Formula, Space group, experiment, Functional, Result
intermetallic Tb2Ni2Sn, "Immm, #71", -, DFT (r2SCAN), mean atomic volume 19.8 Å3/atom
samarium nickel germanide SmNiGe, "Pnma, #62", -, DFT (r2SCAN), crystallographic density Dx 8.46 g/cm³; DOS at EF 0.72 per eV per atom
titanium sulfide TiS3, "P2_1/m, #11", density 3.22 g/cm³ (pycnometry), vdW-DF-cx, crystallographic density Dx 3.32 g/cm³; energy above the convex hull of competing phases -53 meV/atom
intermetallic Nb2Sn5, "P4/mbm, #127", -, r2SCAN+rVV10, E_form 0.11 eV atom⁻¹
CdSb2O6, "P4_2/mnm, #136", -, r2SCAN+rVV10, E_form -1.56 eV atom⁻¹
rock-salt BaSe, "Fm-3m, #225", -, DD-r2SCANH with spin-orbit coupling, DD-r2SCANH minimum direct gap minus fundamental gap 0.22 eV
B-type CoSi2 contact to 3 × 10²⁰ cm⁻³ doped Si, -, -, PBE, "n-type SBH 0.385 eV; interfacial separation energy 2.79 J/m^2; Fermi level depth in the slab's bands 0.00 eV; log10 of ρc for the n-type contact -9.01 Ω cm²; log10 specific contact resistivity, p-type -8.98 Ω cm²"
intermetallic La2Ir2Al, "Cmce, #64", -, DFT (r2SCAN), crystallographic density Dx 10.25 g/cm³; energy above the convex hull of competing phases 31 meV/atom; cohesive energy of the solid 5.99 eV atom⁻¹; DOS at EF 0.79 per eV per atom